At the LDA level, HfZrTi2N4 in P4/mmm shows a calculated energy band gap of 0.0 eV.

According to r²SCAN, TaMoCN in P3m1 has a calculated energy band gap of 0.0 eV.